DFT results

PET-OMat-S (machine-learned potential) run on K4HgP2 [R-3m], (11-20) surface, 8.4 Å film finished: surface energy = 0.26 J/m²
r2SCAN+rVV10 run on FePd3 intermetallic [R-3m], (11-20) slab, d_slab = 6.8 Å finished: surface energy = 2.15 J/m²
r²SCAN run on SrIn5 intermetallic [Cmmm], (1 0 0) slab, d_slab = 9.4 Å finished: surface energy = 0.52 J/m²
r2SCAN+SOC run on WRu3 intermetallic [I4/mmm], (1 0 0) slab, d_slab = 9.5 Å finished: surface energy = 3.29 J/m²
PET-OMAD-S (machine-learned potential) run on KAu3Sn3 [Pmmn], (100) surface, 4.7 Å film finished: surface energy = 0.44 J/m²
GGA-PBEsol run on Sr2SbBr [I4_1/amd], (0 0 1) slab, d_slab = 10.0 Å finished: surface energy = 0.34 J/m²
r2SCAN+D3(BJ)-ATM run on SrCa5O6 [C2/m], (010) surface, 5.1 Å film (remark: doubtful: it includes the strain energy of another functional's geometry) finished: surface energy = 2.06 J/m²
PET-OMat-S (machine-learned potential) run on face-centered cubic nickel, (1 1 0) slab, d_slab = 12.2 Å finished: surface energy = 2.45 J/m² [observed: Ni (Fm-3m): mean surface energy 2.28 J/m² (crystal-vapor)]
PET-MAD-S 1.6 (machine-learned potential) run on Sc2RuZn2 intermetallic [I4/mmm], (1 1 0) slab, d_slab = 4.5 Å finished: surface energy = 1.44 J/m²
SevenNet-l3i5 (machine-learned potential) run on HfZr3Au2 [P4mm], (110) surface, 9.2 Å film finished: surface energy = 1.27 J/m²
vdW-DF-C09 run on ScZn2 intermetallic [P6_3/mmc], (10-10) slab, d_slab = 4.5 Å (remark: doubtful: it includes the strain energy of another functional's geometry) finished: surface energy = 1.94 J/m²
r²SCAN run on palladium germanide (Pd2Ge3) [Pnma], (0 0 1) slab, d_slab = 6.3 Å finished: surface energy = 1.02 J/m²
r2SCAN+D3(BJ)-ATM run on Sc4IrCu2Zn intermetallic [R-3m], (10-10) slab, d_slab = 6.6 Å finished: surface energy = 1.85 J/m²
GGA-PBEsol run on Sr2CuO2ClBr [I4mm], (100) surface, 5.9 Å film finished: surface energy = 0.95 J/m²
PET-OMat-S (machine-learned potential) run on CuZnBi [F-43m], (110) surface, 4.4 Å film finished: surface energy = 0.27 J/m²
MEAM (force field) run on MnFe2Co8Ni intermetallic [Cmm2], (0 1 0) slab, d_slab = 10.5 Å finished: surface energy = 2.13 J/m²